When the wet-etch step in which aqueous HF2⁻ breaks the Si-N bond of the SiBN cluster model Si(OH)3-NHBH2 (3 extra explicit H2O, [etchant] = 1 M, associative pathway) is calculated with DLPNO-CCSD(T)/CBS//B3LYP-D4 plus ωB97M-V/SMD solvation (remark: this method missed its lab check), the G(reactant complex) − G(separated reactants) at 25 °C is 10.0 kJ mol⁻¹, the first transition-state free energy referenced to the reactants at infinite separation (silicon–fluorine bond formation, 25 °C) is 62.3 kJ mol⁻¹, the G_rel of the 1st intermediate (adduct, T = 25 °C, referenced to separated reactants) is 29.2 kJ mol⁻¹, the Gibbs free energy change from the separated reactants to the second intermediate, an adduct, at 25 °C is 64.9 kJ mol⁻¹, the ΔG‡ for Si-N bond cleavage via TS3 measured from the separated reactants at 25 °C is 67.3 kJ mol⁻¹ and the free energy of the product complex with respect to the isolated reactants at 25 °C is -44.7 kJ mol⁻¹.
When Si-N bond breaking by H2O (H3PO4-assisted, aqueous, Si3N4 cluster model Si(NH2)2(OH)-N(SiH3)2) (3 extra explicit H2O, [etchant] = 1 M, associative pathway) is calculated with LC-ωPBE-D3(BJ)/SMD//B3LYP-D4 (remark: this method missed its lab check), the G(reactant complex) − G(separated reactants) at 25 °C is -1.6 kJ mol⁻¹, the first transition-state free energy referenced to the reactants at infinite separation (silicon–oxygen bond formation, 25 °C) is -0.4 kJ mol⁻¹, the G_rel of the 1st intermediate (adduct, T = 25 °C, referenced to separated reactants) is -34.7 kJ mol⁻¹, the relative Gibbs energy of TS2 (hydrogen transfer, 25 °C, separated reactants as zero) is -16.2 kJ mol⁻¹, the Gibbs free energy change from the separated reactants to the second intermediate, an adduct, at 25 °C is -62.4 kJ mol⁻¹ and the Gibbs free energy of TS3 (Si-O bond formation) relative to the separated reactants at 25 °C is -43.4 kJ mol⁻¹.
When Si–O bond cleavage in SiH2(OH)–OSiH3 (HSQ cluster model) by OH⁻ in aqueous solution (3 extra explicit H2O, [etchant] = 1 M, associative pathway) is calculated with ωB97M-V/SMD//B3LYP-D4 (remark: this method missed its lab check), the G(reactant complex) − G(separated reactants) at 25 °C is -14.3 kJ mol⁻¹, the G_rel of the 1st TS (Si–O formation with 2-fold H transfer, 25 °C, separated reactants as reference) is 34.5 kJ mol⁻¹, the ΔG(INT) vs. separated reactants (adduct, 25 °C) is 4.5 kJ mol⁻¹, the ΔG_TS2 relative to the free reactants (Si-O breaking, T = 25 °C) is 17.8 kJ mol⁻¹ and the free energy of the product complex with respect to the isolated reactants at 25 °C is -12.8 kJ mol⁻¹.
We ran ωB97M-V/C-PCM//B3LYP-D4 on H2SO4-assisted hydrolysis of the Si–O bond in the SiO2 cluster model Si(OSiH3)F2-OSiH3 in aqueous solution (3 additional explicit water molecules, 1 M preassociated etchant, associative pathway) (remark: this method missed its lab check) and found that its G(reactant complex) − G(separated reactants) at 25 °C is 30.8 kJ mol⁻¹, its first transition-state free energy referenced to the reactants at infinite separation (silicon–oxygen bond formation, 25 °C) is 57.5 kJ mol⁻¹, its G_rel of the 1st intermediate (adduct, T = 25 °C, referenced to separated reactants) is 53.9 kJ mol⁻¹, its G_rel of the 2nd TS (2 H transfers, T = 25 °C, zero at isolated reactants) is 57.1 kJ mol⁻¹, its Gibbs free energy change from the separated reactants to the second intermediate, an adduct, at 25 °C is 50.8 kJ mol⁻¹ and its ΔG‡ for Si-O bond cleavage via TS3 measured from the separated reactants at 25 °C is 60.8 kJ mol⁻¹.
We ran r²SCAN-D4/SMD//B3LYP-D4 on the aqueous etch step in which water breaks the Si-O bond of the Al-silicate cluster Si(OH)3-OAl(OH)2(H2O) with the aid of H3PO4 (3 extra explicit H2O, [etchant] = 1 M, associative pathway) (remark: this method missed its lab check; includes the metal's uptake of water; the metal may hold too few waters; forms with a further bridge, which can be much lower, were left out) and found that its G(reactant complex) − G(separated reactants) at 25 °C is -32.6 kJ mol⁻¹, its first transition-state free energy referenced to the reactants at infinite separation (silicon–oxygen bond formation, 25 °C) is 34.0 kJ mol⁻¹, its G_rel of the 1st intermediate (adduct, T = 25 °C, referenced to separated reactants) is 31.1 kJ mol⁻¹, its Gibbs free energy change from the separated reactants to the second intermediate, an adduct, at 25 °C is 38.9 kJ mol⁻¹, its Gibbs free energy of TS3 (H transfer) relative to the separated reactants at 25 °C is 36.8 kJ mol⁻¹ and its relative free energy ΔG of the adduct INT3 at 25 °C with the separated reactants as reference is 39.2 kJ mol⁻¹.
When the Si–O bond-breaking reaction between H2O and the organosilicate low-k model compound Si(CH3)2F-OSiH3 in the aqueous phase (3 additional explicit water molecules, pure water, associative mechanism) is calculated with PBE0-D3(BJ)/SMD//B3LYP-D4 (remark: this method missed its lab check), the G(reactant complex) − G(separated reactants) at 25 °C is 24.4 kJ mol⁻¹, the G_rel of the 1st TS (Si–O formation with 2-fold H transfer, 25 °C, separated reactants as reference) is 103.0 kJ mol⁻¹, the ΔG(INT) vs. separated reactants (adduct, 25 °C) is 93.1 kJ mol⁻¹ and the free energy of the product complex with respect to the isolated reactants at 25 °C is 24.6 kJ mol⁻¹.
When Si–O bond cleavage in SiF3-OSi(OH)3 (a cluster model of SiO2) by HF together with H3O⁺ in aqueous solution (3 additional explicit water molecules, 1 M preassociated etchant, associative pathway) is calculated with r²SCAN-D4/SMD//B3LYP-D4 (remark: this method missed its lab check), the G(reactant complex) − G(separated reactants) at 25 °C is 18.8 kJ mol⁻¹, the first transition-state free energy referenced to the reactants at infinite separation (silicon–fluorine bond formation, 25 °C) is 31.2 kJ mol⁻¹, the G_rel of the 1st intermediate (adduct, T = 25 °C, referenced to separated reactants) is 14.2 kJ mol⁻¹, the Gibbs energy at 25 °C of the second transition state, where the silicon–oxygen bond forms, referenced to infinitely separated reactants is 39.4 kJ mol⁻¹, the Gibbs free energy change from the separated reactants to the second intermediate, an adduct, at 25 °C is 24.4 kJ mol⁻¹ and the Gibbs free energy of TS3 (H transfer) relative to the separated reactants at 25 °C is 24.1 kJ mol⁻¹.
We ran ωB97M-V/C-PCM//B3LYP-D4 on the aqueous cleavage of the Si-O bond of SiF2-O in the ring SiF2O(SiH2O)3 (a cluster model of SiO2) by water (3 additional explicit water molecules, pure water, associative mechanism) (remark: this method missed its lab check) and found that its G(reactant complex) − G(separated reactants) at 25 °C is 21.8 kJ mol⁻¹, its first transition-state free energy referenced to the reactants at infinite separation (silicon–oxygen bond formation, 25 °C) is 32.8 kJ mol⁻¹, its G_rel of the 1st intermediate (adduct, T = 25 °C, referenced to separated reactants) is 22.4 kJ mol⁻¹, its relative Gibbs energy of TS2 (hydrogen transfer, 25 °C, separated reactants as zero) is 31.8 kJ mol⁻¹, its Gibbs free energy change from the separated reactants to the second intermediate, an adduct, at 25 °C is 32.1 kJ mol⁻¹ and its G_rel of the 3rd TS (Si–O bond scission with H transfer, T = 25 °C, zero at isolated reactants) is 55.7 kJ mol⁻¹.
When H3PO4 attack on an InCl2(H2O)-PH2 cluster representing InP with In–P bond rupture in aqueous medium (3 extra explicit H2O, [etchant] = 1 M, incoming ligand coordinates to the metal first) is calculated with PBE0-D3(BJ)/SMD//B3LYP-D4 (remark: this method missed its lab check; includes the metal's uptake of water; the metal may hold too few waters), the G(reactant complex) − G(separated reactants) at 25 °C is 9.9 kJ mol⁻¹, the first transition-state free energy referenced to the reactants at infinite separation (indium–oxygen bond formation, 25 °C) is 27.9 kJ mol⁻¹, the Gibbs free energy of the first intermediate (bond intact, new non-water ligand on the metal) relative to the separated reactants at 25 °C is -14.6 kJ mol⁻¹, the G_rel of the 2nd TS (2 H transfers, T = 25 °C, zero at isolated reactants) is 36.1 kJ mol⁻¹, the ΔG(separated reactants → Int2) at 25 °C, with the bond still intact and a new ligand other than water on the metal is -0.7 kJ mol⁻¹ and the ΔG‡ for In-P bond cleavage via TS3 measured from the separated reactants at 25 °C is 24.9 kJ mol⁻¹.
We ran LC-ωPBE-D3(BJ)/SMD//B3LYP-D4 on the aqueous cleavage of the Si-Si bond of SiH3-SiH3 (a cluster model of silicon) by HF with acetic acid (3 more waters included explicitly, 1 mol dm⁻³ etchant with its components already associated, proceeds directly with no adduct) (remark: this method missed its lab check) and found that its G(reactant complex) − G(separated reactants) at 25 °C is 28.8 kJ mol⁻¹, its Gibbs free energy of the transition state (Si–F formation, Si–Si cleavage and 4 H transfers) relative to the separated reactants at 25 °C is 118.7 kJ mol⁻¹ and its free energy of the product complex with respect to the isolated reactants at 25 °C is -49.5 kJ mol⁻¹.
We ran PBE0-D3(BJ)/SMD//B3LYP-D4 on the aqueous etch step in which HF2⁻ breaks the Si-N bond of Si(NH2)2-NH in silicon nitride modeled as the ring cluster Si(NH2)2NH(SiH2NH) (3 extra explicit H2O, [etchant] = 1 M, associative pathway) (remark: this method missed its lab check) and found that its G(reactant complex) − G(separated reactants) at 25 °C is 24.7 kJ mol⁻¹, its first transition-state free energy referenced to the reactants at infinite separation (silicon–fluorine bond formation, 25 °C) is 43.0 kJ mol⁻¹, its G_rel of the 1st intermediate (adduct, T = 25 °C, referenced to separated reactants) is -22.7 kJ mol⁻¹, its Gibbs free energy change from the separated reactants to the second intermediate, an adduct, at 25 °C is -39.9 kJ mol⁻¹ and its free energy of the product complex with respect to the isolated reactants at 25 °C is -103.4 kJ mol⁻¹.
We ran ωB97M-V/C-PCM//B3LYP-D4 on HCl attack on a GaCl2(H2O)-NH2 cluster representing GaN with Ga–N bond rupture in aqueous medium (explicit solvation by 3 extra waters, 1 molar etchant in preassociated form, bond from metal to entering group formed first) (remark: this method missed its lab check; includes the metal's uptake of water; the metal may hold too few waters) and found that its G(reactant complex) − G(separated reactants) at 25 °C is -9.6 kJ mol⁻¹, its first transition-state free energy referenced to the reactants at infinite separation (gallium–chlorine bond formation, 25 °C) is 6.0 kJ mol⁻¹, its free energy at 25 °C of the intermediate with the bond unbroken and a new non-aqua ligand on the metal centre, relative to the isolated reactants is -20.8 kJ mol⁻¹, its G(TS2) − G(separated reactants) for Ga–N bond breaking with H transfer at 25 °C is 29.5 kJ mol⁻¹ and its free energy of the product complex with respect to the isolated reactants at 25 °C is -40.6 kJ mol⁻¹.
When the breaking of the Si-O bond in a cluster model of SiO2, Si(OSiH3)(OH)2-OSiH3, by aqueous H2O2 along a pathway that preserves the latter's O-O bond (3 extra explicit H2O, [etchant] = 1 M, associative pathway) is calculated with ωB97M-V/SMD//B3LYP-D4 (remark: this method missed its lab check), the G(reactant complex) − G(separated reactants) at 25 °C is 20.5 kJ mol⁻¹, the free energy of TS1 (Si–O formation with H transfer) relative to the isolated reactants at 25 °C is 73.7 kJ mol⁻¹, the G_rel of the 1st intermediate (adduct, T = 25 °C, referenced to separated reactants) is 70.5 kJ mol⁻¹, the relative Gibbs energy of TS2 (hydrogen transfer, 25 °C, separated reactants as zero) is 82.2 kJ mol⁻¹, the Gibbs free energy change from the separated reactants to the second intermediate, an adduct, at 25 °C is 78.7 kJ mol⁻¹ and the ΔG‡ for Si-O bond cleavage via TS3 measured from the separated reactants at 25 °C is 81.8 kJ mol⁻¹.
We ran ωB97M-V/C-PCM//B3LYP-D4 on the aqueous cleavage of the Ga-N bond of Ga(OH)2(H2O)-NHGa(OH)2(H2O) (a cluster model of GaN) by NH2OH (by its O) (3 extra explicit H2O, [etchant] = 1 M, incoming ligand coordinates to the metal first) (remark: this method missed its lab check; includes the metal's uptake of water; the metal may hold too few waters; forms with a further bridge, which can be much lower, were left out) and found that its G(reactant complex) − G(separated reactants) at 25 °C is -17.5 kJ mol⁻¹, its first transition-state free energy referenced to the reactants at infinite separation (gallium–oxygen bond formation, 25 °C) is 31.8 kJ mol⁻¹, its free energy at 25 °C of the intermediate with the bond unbroken and a new non-aqua ligand on the metal centre, relative to the isolated reactants is -20.3 kJ mol⁻¹, its ΔG_TS2 relative to the free reactants (Ga-N breaking, T = 25 °C) is 40.7 kJ mol⁻¹ and its free energy of the product complex with respect to the isolated reactants at 25 °C is -27.1 kJ mol⁻¹.
We ran LC-ωPBE-D3(BJ)/SMD//B3LYP-D4 on the aqueous cleavage of the Ge-H bond of Ge(GeH3)F2-H (a cluster model of germanium) by F⁻ (3 further explicit waters, etchant at 1 mol/L, associative path) (remark: this method missed its lab check) and found that its G(reactant complex) − G(separated reactants) at 25 °C is 36.6 kJ mol⁻¹, its G_rel of the 1st intermediate (adduct, T = 25 °C, referenced to separated reactants) is 11.3 kJ mol⁻¹, its Gibbs energy at 25 °C of the second transition state, where the germanium–oxygen bond forms, referenced to infinitely separated reactants is 75.0 kJ mol⁻¹, its Gibbs free energy change from the separated reactants to the second intermediate, an adduct, at 25 °C is 70.6 kJ mol⁻¹, its Gibbs energy of the third transition state relative to the separated reactants (Ge-H breaks and 3 H transfers, 25 °C) is 148.5 kJ/mol and its free energy of the product complex with respect to the isolated reactants at 25 °C is -14.3 kJ mol⁻¹.
We ran r²SCAN-D4/SMD//B3LYP-D4 on the aqueous cleavage of the Si-O bond of Si(OH)3-OC2H5 (a cluster model of deposited SiO2) by HF2⁻ (3 extra explicit H2O, [etchant] = 1 M, associative pathway) (remark: this method missed its lab check) and found that its G(reactant complex) − G(separated reactants) at 25 °C is 0.8 kJ mol⁻¹, its free energy of TS1 (Si–F formation with H transfer) relative to the isolated reactants at 25 °C is 45.2 kJ mol⁻¹, its G_rel of the 1st intermediate (adduct, T = 25 °C, referenced to separated reactants) is 25.7 kJ mol⁻¹, its G_rel of the 2nd TS (2 H transfers, T = 25 °C, zero at isolated reactants) is 34.3 kJ mol⁻¹, its Gibbs free energy change from the separated reactants to the second intermediate, an adduct, at 25 °C is 21.2 kJ mol⁻¹ and its free energy of the product complex with respect to the isolated reactants at 25 °C is -15.1 kJ mol⁻¹.